With r²SCAN, we obtain for V2TaO6 (P4_2/mnm, tetragonal) a μ_Ta of 0.04 Bohr magnetons and a μ_V of 1.20 Bohr magnetons.